Simulation summary

We ran HSE06 on carbon adatom on a free-standing trigonal-prismatic (2H) WS<sub>2</sub> monolayer (remark: the same atoms are lower as another defect; not checked against measurements) and found that its formation energy when neutral (from graphite) is 6.17 eV.
We ran r2SCAN+rVV10 on an adatom of Au on free-standing monolayer MoS2 (2H) under 2% biaxial compression (remark: not checked against measurements) and found that its E<sub>f</sub>(q = 0), μ_Au = μ(fcc Au) is 2.78 eV.
When In-for-Te substitution in a freestanding 2H-phase MoTe<sub>2</sub> monolayer is calculated with rev-vdW-DF2 (remark: a lower bound, as the guest's own compounds aren't counted; not checked against measurements), the neutral defect formation energy under Mo-rich conditions, with μ_In referenced to solid In is 2.22 eV and the neutral defect formation energy under Te-rich conditions, with μ_In referenced to solid In is 2.49 eV.
We ran r2SCAN+rVV10 on iodine adatom on a free-standing trigonal-prismatic (2H) WSe<sub>2</sub> monolayer (remark: not checked against measurements) and found that its ΔH<sub>f</sub> (neutral, Δμ_I = 0, bulk I reference) is 0.80 eV.
We ran rev-vdW-DF2 on indium adatom on a free-standing trigonal-prismatic (2H) MoSe<sub>2</sub> monolayer (remark: not checked against measurements) and found that its ΔH<sub>f</sub> (neutral, Δμ_In = 0, bulk In reference) is 1.26 eV.
We ran HSE06 on an adatom of Br on free-standing monolayer h-BN (remark: not checked against measurements) and found that its ΔH<sub>f</sub> (neutral, Δμ_Br = 0, bulk Br reference) is 0.97 eV.